Computed values

r2SCAN predicts that BaRh2Sn (R-3m) has a volume of 25.3 Å^3/atom.
r2SCAN predicts that NbPtAl2 (P4/mmm) (-0.75% axial strain in the [001] direction) has a volume of 15.5 Å^3/atom.